Computed values

Calculations on the recoil ejection of SiCl(OH) from the surface of (0001) face of α-quartz SiO2, 9.7 geminal silanols per nm², modified by replacing OH with Cl (0.7 per nm²) (T = 0 K, supercell area 1.44 nm², outward normal recoil of the whole SiCl(OH) species, with its Si atom 1.60 Å deeper than the topmost atom and 2 Si–O bonds to the surface) with r2SCAN (remark: not checked against measurements) yield an energy required to fully detach neutral SiCl(OH) without re-optimisation of either fragment of 11.03 eV.
With r2SCAN, we obtain for the recoil ejection of S from the surface of clean Cu(111) surface after addition of 6.1 S/nm² (outermost surface S, 3-fold coordinated to Cu, kicked straight out along the normal, lateral cell area 0.66 nm², 0 K) (remark: this method missed its lab check on differences between elements' cohesive energies) a single-point removal energy of neutral S with no geometry optimization of 4.32 eV.
With PBEsol on r2SCAN geometries, we obtain for the recoil ejection of Cl from the surface of OH-bearing amorphous Al2O3 in reconstructed form, with HCl added at 3.6 per nm² (kick along the outward normal to the Cl atom, which has no covalent bonds to the surface and is outermost, 1.11 nm² cell at 0 K) (remark: not checked against measurements; it's an ion on the surface but leaves neutral, so this includes moving an electron; a learned potential made the glass) a single-point removal energy of neutral Cl with no geometry optimization of 5.58 eV.
Calculations on the recoil ejection of MoS from the surface of clean Mo(110) surface after addition of 1.2 S/nm² (kick along the outward normal to the group MoS as a whole with ligands that it shared with its neighbours, which has 10 Mo-Mo and 3 S-Mo bonds to the surface and whose Mo lies 1.66 Å below the highest atom, 0.84 nm² cell at 0 K) with PBEsol on r2SCAN geometries (remark: the same calculation in r2SCAN missed its lab check on differences between elements' cohesive energies) yield an energy required to fully detach neutral MoS without re-optimisation of either fragment of 12.96 eV.
Calculations on the recoil ejection of F from the surface of a-HfO2 with F (reconstructed) (F sitting 1.66 Å below the top atom, 2-fold coordinated to substrate Hf, kicked straight out along the normal, lateral cell area 1.19 nm², 0 K) with r2SCAN (remark: not checked against measurements; a learned potential made the glass) yield a single-point removal energy of neutral F with no geometry optimization of 7.53 eV.
Calculations on the recoil ejection of AlCl from the surface of initially bare Al(111), then modified (added Cl: 4.8 per nm²) (kick along the outward normal to the group fragment of 1 Al and 1 Cl as a whole, which has 3 Al-Cl bonds to the surface and whose Al lies 2.08 Å below the highest atom, 0.83 nm² cell at 0 K) with PBEsol on r2SCAN geometries (remark: the same calculation in r2SCAN missed its lab check on differences between elements' cohesive energies) yield a frozen-atom removal energy (to take neutral fragment of 1 Al and 1 Cl far away with every atom frozen) of 5.52 eV.
With RPBE on r2SCAN geometries, we obtain for the recoil ejection of H from the surface of H/Si(111) (initially one H atop each surface Si) with 5.2 × 10¹⁴ cm⁻² of added HF (momentum imparted along the outward normal to H lying 1.44 Å below the uppermost atom and held to the surface by 1 H-Si bond, 1.15 nm² surface cell at 0 K) (remark: the same calculation in r2SCAN missed its lab check on differences between elements' cohesive energies) a single-point removal energy of neutral H with no geometry optimization of 3.58 eV.
With r2SCAN, we obtain for the recoil ejection of Ga from the surface of GaN(0001) with 75% of a monolayer of F, counted per top Ga atom (0 K, 1.05 nm² cell, Ga kicked outward along the normal, 3 Ga-N and 2 Ga-F bonds to the surface, 1.78 Å below the topmost atom) (remark: not checked against measurements) a single-point removal energy of neutral Ga with no geometry optimization of 10.54 eV.
With r2SCAN+rVV10 on r2SCAN geometries, we obtain for the recoil ejection of F from the surface of initially bare Ge(100), with buckled dimers (p(2×2)), then modified (added F: 1.6 per nm²) (kick along the outward normal to the F atom, which has 1 F-Ge bond to the surface and is outermost, 1.28 nm² cell at 0 K) (remark: the same calculation in r2SCAN missed its lab check on differences between elements' cohesive energies) a single-point removal energy of neutral F with no geometry optimization of 4.83 eV.
Calculations on the recoil ejection of SH from the surface of hydrogen-modified monolayer MoS2 with 1.4 H per nm² (T = 0 K, supercell area 1.40 nm², outward normal recoil of the whole SH species, with its S atom 1.06 Å deeper than the topmost atom and 3 S–Mo bonds to the surface) with r2SCAN (remark: not checked against measurements) yield an energy required to fully detach neutral SH without re-optimisation of either fragment of 3.01 eV.
Calculations on the recoil ejection of SiCl from the surface of dimerized Si0.5Ge0.5(100) (2×1) precovered with one H per dimer atom and loaded with an additional 0.8 HCl per nm² (collective outward-normal kick to SiCl, 1 Si-Si and 2 Si-Ge surface bonds, Si 1.93 Å below the highest atom, 1.22 nm² cell, 0 K) with RPBE on r2SCAN geometries (remark: not checked against measurements) yield an energy required to fully detach neutral SiCl without re-optimisation of either fragment of 5.18 eV.
With PBEsol on r2SCAN geometries, we obtain for the recoil ejection of Ga from the surface of adsorbate-free GaAs(110) (Ga sitting 0.66 Å below the top atom, 3-fold coordinated to substrate As, kicked straight out along the normal, lateral cell area 1.35 nm², 0 K) (remark: not checked against measurements) a single-point removal energy of neutral Ga with no geometry optimization of 5.97 eV.